PBEsol run on HgRb2Cs2Sb2 (space group R-3m), +2% equibiaxial strain in (0001) finished: reciprocal of the direction-averaged inverse hole effective mass = 1.124 mₑ, energy relative to the unstrained structure = 2.647 meV atom⁻¹, mean in-plane stress (negative in compression) = 0.416 GPa